First-principles data

According to DFT (PBEsol), Zr3In (P63/mmc) has an electronic DOS in a window of about ±0.2 eV centered on the Fermi energy of 0.937 states/eV per atom.

According to SCAN, MoPt2 (I4/mmm) (on the lattice of TaPt2) (remark: doubtful: the average over energy may be far from the value at the Fermi level itself, and can even change the other way) has an electronic DOS in a window of about ±0.2 eV centered on the Fermi energy of 0.641 states/eV per atom.